Computed values

Q: What does LAK + Landauer transport give for Mg at the Σ27 (115)[1-10] symmetric tilt grain boundary in fcc Cu (substituting for Cu, 1.0 solute atoms per nm²) (remark: the same calculation in r2SCAN missed its lab check on pure metals' clean boundaries; may depend on the cell's size; may not be converged; the boundary changed form in its last relaxation)?
A: The specific resistance added to the clean boundary's is 0.007 fΩ m², the specific resistance is 0.132 fΩ m², the mean electron reflection probability is 12.9 % and the Landauer conductance per area is 0.9814 ×10¹⁵ S/m².

Task: estimate the r2SCAN + Landauer transport result for W at the Σ3 (112)[1-10] symmetric tilt grain boundary in fcc Rh (substituting for Rh, 5.65 solute atoms per nm²) (remark: this method missed its lab check on pure metals' clean boundaries; the solute hardly binds there; the solute's site lies off the boundary plane; may not be converged).
Answer: specific resistance added to the clean boundary's 0.214 fΩ m², specific resistance 0.582 fΩ m², mean electron reflection probability 57.4 % and Landauer conductance per area 0.9867 ×10¹⁵ S/m²

Task: estimate the PBEsol + Landauer transport result for manganese at a coherent Σ3 (111)[1-10] twin boundary in face-centered cubic iridium (substituting for Ir, 1.3 solute atoms per nm²) (remark: the same calculation in r2SCAN missed its lab check on pure metals' clean boundaries; what a magnetic solute adds depends strongly on the functional; may not be converged).
Answer: specific resistance added to the clean boundary's 0.0561 fΩ m², specific resistance 0.153 fΩ m², mean electron reflection probability 22.6 % and Landauer conductance per area 1.482 ×10¹⁵ S/m²

Task: estimate the PBEsol + Landauer transport result for nickel at a coherent Σ3 (111)[1-10] twin boundary in face-centered cubic aluminum (substituting for Al, 1.21 solute atoms per nm²) (remark: the same calculation in r2SCAN missed its lab check on pure metals' clean boundaries; the solute hardly binds there; the solute's site lies off the boundary plane; may not be converged).
Answer: specific resistance added to the clean boundary's 0.012 fΩ m², specific resistance 0.144 fΩ m², mean electron reflection probability 17.5 % and Landauer conductance per area 1.215 ×10¹⁵ S/m²

Task: estimate the PBEsol + Landauer transport result for Co substituting for Al at the Σ5 (310)[001] symmetric tilt grain boundary in θ-CuAl2 (2.2 solute atoms per nm²) (remark: the same calculation in r2SCAN missed its lab check on pure metals' clean boundaries; may include another fault beside the boundary; may not be converged).
Answer: specific resistance added to the clean boundary's 0.23 fΩ m², specific resistance 0.677 fΩ m², mean electron reflection probability 39.3 % and Landauer conductance per area 0.5801 ×10¹⁵ S/m²

Task: estimate the PBEsol + Landauer transport result for the Σ5 (210)[001] symmetric tilt GB in CsCl-type NiAl with Mn on Al sites (2.73 solute atoms per nm²) (remark: the same calculation in r2SCAN missed its lab check on pure metals' clean boundaries; what a magnetic solute adds depends strongly on the functional; may not be converged).
Answer: specific resistance added to the clean boundary's 0.139 fΩ m², specific resistance 0.922 fΩ m², mean electron reflection probability 48.5 % and Landauer conductance per area 0.5263 ×10¹⁵ S/m²

Q: What does PBEsol + Landauer transport give for Ni substituting for Al at the Σ3 (111)[1-10] symmetric tilt grain boundary in CsCl-type RuAl (6.49 solute atoms per nm²) (remark: the same calculation in r2SCAN missed its lab check on pure metals' clean boundaries; the functionals differ widely on the added resistance; the functionals differ on the solute's moment; may not be converged; its magnetic state is unsure)?
A: The specific resistance added to the clean boundary's is 0.26 fΩ m², the specific resistance is 1.76 fΩ m², the mean electron reflection probability is 70.9 % and the Landauer conductance per area is 0.4034 ×10¹⁵ S/m².